## otherwise uncovered (001) face of silicon in its 2×1 reconstruction, band of the bend of SiH bonded to three Si (4 modes per cell) at the reacting site before the step H* + H* → H2(g) (at the two atoms of one dimer (Si-H and Si-H)), computational cell 2.4 nm² in area
r2SCAN+rVV10 results
lowest harmonic frequency in the band: 594 cm^-1
harmonic frequency ω of the band's highest-frequency mode: 627 cm^-1